DFT results

- La$_{3}$Pt$_{2}$Si$_{4}$ [C2/m, monoclinic], (001)-oriented surface, 8.3 Å film: r2SCAN work function 3.57 eV
- HfNb2Mo8 [C2/m], (100) surface, 7.8 Å film: HSE06 work function 3.90 eV
- IrB, (11-20) film, about 14 Å thick: HISS work function 5.50 eV
- NbRh [Pmma, orthorhombic], (100)-oriented surface, 6.8 Å film: r2SCAN work function 4.55 eV
- MgHf$_{2}$In$_{3}$ [Cmmm, orthorhombic], (100)-oriented surface, 6.2 Å film: BEEF-vdW work function 4.22 eV
- CaPt$_{2}$Ga$_{2}$ [I4/mmm, tetragonal], (100)-oriented surface, 6.1 Å film: optB88-vdW work function 4.01 eV
- Hf2CuGe [P21/m], (010) surface, 7.5 Å film: r2SCAN work function 3.65 eV
- NiZnAs [P4/nmm, tetragonal], (001)-oriented surface, 11.0 Å film: PBEsol work function 4.51 eV
- WIr, (110) film, about 8 Å thick ({100} on the underlying cubic axes): HSE06 work function 4.90 eV
- Fe$_{4}$Co$_{3}$, (001) film, about 10 Å thick ({100} on the underlying cubic axes): PBEsol work function 4.09 eV
- Sr$_{2}$Ca$_{2}$In$_{2}$N [I4$_{1}$/amd, tetragonal], (110)-oriented surface, 3.6 Å film: r2SCAN+D3(BJ)-ATM work function 2.31 eV
- La$_{5}$NiTe$_{2}$ [Pbam, orthorhombic], (100)-oriented surface, 4.0 Å film: HISS work function 2.67 eV
- CoPt$_{3}$Cu$_{3}$ [R3m, rhombohedral], (11-20)-oriented surface, 5.3 Å film: LDA work function 5.14 eV
- Y$_{5}$NiSe$_{4}$ [I4/m, tetragonal], (100)-oriented surface, 8.9 Å film: r2SCAN+rVV10 work function 2.82 eV
- Ti$_{4}$Nb$_{4}$Rh [I4/mmm, tetragonal], (110)-oriented surface, 13.6 Å film: HSE06 work function 4.86 eV
- YScCu$_{2}$ [P4/mmm, tetragonal], (110)-oriented surface, 9.4 Å film: HISS work function 3.40 eV